N_O near the SiO2/Si3N4 interface, layer: amorphous SiO2, distance from interface 2: 1.4 Å, bonded atoms: 2 Si | HSE06 hybrid DFT (remark: one site in one model; this method missed its lab check) | isotropic 14N hyperfine parameter at the most spin-polarized atom in charge state 0 27.8 MHz
N on O's site near the interface of amorphous Al2O3 on amorphous InGa3Zn2O8, 1.2 Å into the amorphous Al2O3 from interface 1, at a site bonded to 2 Al + 1 Ga | HSE06 hybrid DFT (remark: one site in one model; this method missed its lab check) | isotropic 14N hyperfine parameter at the most spin-polarized atom in charge state +2 31.8 MHz
N_O near the Al2O3/Al0.25Ga0.75N(0001) interface, 1.0 Å into amorphous Al2O3 from interface 1, Ga face (0001) of Al0.25Ga0.75N against Al2O3, site bonded to 2 Al + 1 Ga | HSE06 hybrid DFT (remark: one site in one model; this method missed its lab check) | isotropic 14N hyperfine parameter at the most spin-polarized atom in charge state +4 56.7 MHz
an O vacancy with added N near the interface of amorphous HfO2 on amorphous InGa3Zn2O8, 1.4 Å into the amorphous InGa3Zn2O8 from interface 1 | HSE06 hybrid DFT (remark: one site in one model; the passivant doesn't stay bonded at the defect; its depth differs with its charge; this method missed its lab check) | isotropic 14N hyperfine parameter at the most spin-polarized atom in charge state +4 20.7 MHz
interfacial N dangling bond backed by three Ga, with Cl added, in Si3N4 on the polar faces of Al0.25Ga0.75N, 1.0 Å into the Al0.25Ga0.75N from its (000-1) nitrogen-face interface with Si3N4 (interface 2) | HSE06 hybrid DFT (remark: one site in one model; the passivant doesn't stay bonded at the defect; the defect moves or rebonds away from this site; this method missed its lab check) | isotropic 14N hyperfine parameter at the most spin-polarized atom in charge state -1 51.2 MHz